Computed values

1. Cs3I6La (space group P42/m, tetragonal), strontium dopant on a lanthanum site (Sr_La), 1 in 4: HSE06 (remark: doubtful: it includes the strain energy of another functional's geometry) substitution energy E_sub 2.7 eV
2. X1-La2O5Si, boron dopant on a silicon site (B_Si), 1 in 4: PBEsol substitution energy E_sub 3.7 eV
3. Nb3Ta4V (space group P4/mmm, tetragonal), lead dopant on a niobium site (Pb_Nb) (14-fold site), 1 in 12: LDA (remark: doubtful: it includes the strain energy of another functional's geometry) substitution energy E_sub 0.7 eV
4. CrNb2Sb5Ti8 (space group C2, monoclinic), tin dopant on an antimony site (Sn_Sb) (next to 2 Nb and 8 Ti), 1 in 10: OFR2 (remark: doubtful: it includes the strain energy of another functional's geometry) substitution energy E_sub 0.5 eV
5. cubic perovskite BaMoO3 (space group Pm-3m, cubic), hafnium dopant on a molybdenum site (Hf_Mo), 1 in 8: PET-MAD-S 1.6 (machine-learned potential) substitution energy E_sub -4.6 eV
6. Ti2Si3 (space group P63/mmc), Zr substituting for Ti, 1 in 16: mBEEF (remark: doubtful: it includes the strain energy of another functional's geometry) substitution energy E_sub -0.2 eV
7. chalcopyrite ZnSiAs2 (space group I-42d), Bi substituting for As, 1 in 16: PBEsol substitution energy E_sub 1.2 eV
8. cubic TiS2 (space group Fd-3m), Ge substituting for Ti, 1 in 16: r2SCAN substitution energy E_sub 4.2 eV
9. Hf3TiAl8 (space group R3m), Nb substituting for Hf (next to 12 Al, 1 Hf and 3 Ti), 1 in 12: r2SCAN substitution energy E_sub 0.6 eV
10. orthorhombic CaO3Zr, tantalum dopant on a calcium site (Ta_Ca), 1 in 8: vdW-DF (remark: doubtful: it includes the strain energy of another functional's geometry) substitution energy E_sub 6.0 eV
11. BiBr6CsGe (space group P312, trigonal), selenium dopant on a bromine site (Se_Br), 1 in 18: LDA (remark: doubtful: it includes the strain energy of another functional's geometry) substitution energy E_sub 2.1 eV
12. Mg2ZrFeRh4 (space group P4/mmm), Sn substituting for Mg (site 1 of 2), 1 in 8: PBEsol substitution energy E_sub -0.2 eV
13. Cs2ErF6Na (space group I4/mmm, tetragonal), rubidium dopant on a cesium site (Rb_Cs), 1 in 6: MACE-MPA-0 (machine-learned potential) (remark: not the ground state) substitution energy E_sub 0.0 eV
14. Zn3Ga2Ge3N8 (space group Cmm2), Cd substituting for Ga (site 1 of 2), 1 in 4: HSE06 (remark: doubtful: it includes the strain energy of another functional's geometry) substitution energy E_sub 3.5 eV
15. Ba2Ca3Sr2 (space group R-3m, rhombohedral), lanthanum dopant on a calcium site (La_Ca) (next to 3 Ba, 1 Ca and 4 Sr), 1 in 12: HSE06 (remark: doubtful: it includes the strain energy of another functional's geometry) substitution energy E_sub 0.5 eV
16. CaYPt2 (space group Fm-3m), Al substituting for Pt, 1 in 16: r2SCAN (remark: doubtful) substitution energy E_sub 2.1 eV
17. KH3Cu2S2O10 (space group C2/m), Au substituting for Cu, 1 in 4: r2SCAN+D3(BJ) substitution energy E_sub 2.5 eV
18. Cd2Se4Sn (space group I-42m, tetragonal), antimony dopant on a selenium site (Sb_Se), 1 in 20: r2SCAN substitution energy E_sub 1.8 eV
19. CuSeSrTe2Y (space group Cmcm, orthorhombic), mercury dopant on a copper site (Hg_Cu), 1 in 6: PET-OMat-S (machine-learned potential) substitution energy E_sub 1.2 eV
20. C15 Cr2Nb (space group Fd-3m, cubic), tin dopant on a chromium site (Sn_Cr), 1 in 16: PET-OMat-S (machine-learned potential) substitution energy E_sub 0.5 eV
21. GaSc3Zn2 (space group P-3m1, trigonal), zirconium dopant on a scandium site (Zr_Sc) (8-fold site), 1 in 18: LDA (remark: doubtful: it includes the strain energy of another functional's geometry) substitution energy E_sub 0.2 eV
22. BiK2ScTe4 (space group P2/m, monoclinic), selenium dopant on a tellurium site (Se_Te) (next to 2 Bi, 3 K and 1 Sc), 1 in 16: LDA (remark: doubtful: it includes the strain energy of another functional's geometry) substitution energy E_sub -0.4 eV
23. SZn (space group Cm, monoclinic), silicon dopant on a zinc site (Si_Zn) (site 2 of 5), 1 in 15: MS0 (remark: doubtful: it includes the strain energy of another functional's geometry) substitution energy E_sub 3.4 eV
24. Mg2O4Si (space group Fd-3m, cubic), indium dopant on a magnesium site (In_Mg), 1 in 16: r2SCAN substitution energy E_sub 6.2 eV
25. LaCu2Ga3 (space group P6/mmm), Sn substituting for Ga, 1 in 18: HSE06 substitution energy E_sub 0.5 eV
26. Hf3N8Si3 (space group C2, monoclinic), indium dopant on a silicon site (In_Si) (site 2 of 2), 1 in 6: MACE-MPA-0 (machine-learned potential) substitution energy E_sub 1.5 eV
27. TaNbFe2B2 (space group Amm2), Co substituting for Fe (next to 1 B, 4 Fe, 1 Nb and 4 Ta), 1 in 10: r2SCAN substitution energy E_sub -0.1 eV
28. Ge3Sn2 (space group C2/m, monoclinic), antimony dopant on a germanium site (Sb_Ge) (site 2 of 3), 1 in 18: LDA (remark: doubtful: it includes the strain energy of another functional's geometry) substitution energy E_sub 0.4 eV
29. GeIrMg (space group P-62m, hexagonal), gallium dopant on a germanium site (Ga_Ge) (next to 3 Ir and 6 Mg), 1 in 9: MS-PBEl (remark: doubtful: it includes the strain energy of another functional's geometry) substitution energy E_sub 0.1 eV
30. MgPb5SSe5 (space group P2/m, monoclinic), arsenic dopant on a selenium site (As_Se) (next to 6 Pb), 1 in 10: r2SCAN substitution energy E_sub 1.6 eV
31. AlTi2 (space group I4/mmm, tetragonal), zinc dopant on an aluminum site (Zn_Al), 1 in 9: PBEsol substitution energy E_sub 0.2 eV
32. Co2Si2Zr (space group I4/mmm, tetragonal), gold dopant on a cobalt site (Au_Co), 1 in 10: MACE-MPA-0 (machine-learned potential) substitution energy E_sub 1.6 eV